DFT results

With r2SCAN+rVV10, we obtain for CdNpCl6 [C2/m] an E_exf per unit area of 12.7 meV/Å^2, an energy cost per atom of exfoliating a layer of 63 meV/atom, a monolayer ionization energy of 7.46 eV and a depth of the monolayer conduction band minimum below the vacuum level of 5.69 eV.